Computed values

Crystal, Space group, System, Method, Result
TlCu₄Te₃ (thallium copper telluride), No. 123, (102) facet, r²SCAN, WF 4.71 eV
B2S3, P21/c, -, r²SCAN+rVV10, position of the hole polaron level relative to the valence band edge 0.50 eV; hole self-trapping energy 0.082 eV
Ga₃₂O₄₇S, No. 5, -, B3LYP, net magnetic moment μ 0.00 μ_B/atom
Mg3RhIn, Cmcm, (001) surface, r²SCAN, specific surface energy 1.09 J/m^2
β-Ga₂O₃, -, Zn_Ga, "r²SCAN, against HSE06's band edges", "ionization energy of the deepest defect level, measured from the nearer band edge 1.48 eV; acceptor transition level of the dopant relative to the valence-band maximum 1.48 eV"
CrZr₂₄W₇N₄₈ (chromium zirconium tungsten nitride), No. 8, -, r²SCAN, mean atomic volume 12.4 Å^3/atom
Sc32AlSb31, Im-3m, -, r²SCAN, mean atomic volume 23.7 Å^3/atom
pyrite-type CdS₂, No. 205, -, "derived from HSE06, and from the study of doping limits (r²SCAN, against HSE06's band edges)", energy span from the hole-doping limit to the electron-doping limit 1.72 eV
La2Cu2In, P4/mbm, -, r²SCAN+rVV10, net magnetic moment μ 0.00 μ_B/atom
Rb₂MgWO₂(PO₄)₂, No. 1, -, r²SCAN, mean atomic volume 14.6 Å^3/atom
Ca₃Cu₄Sn₄ intermetallic, No. 71, (013) facet, r²SCAN, specific surface energy 0.84 J/m^2
Sc3Ni2In3, P-62m, "(21-30) surface, no spin", r²SCAN, specific surface energy 1.39 J/m^2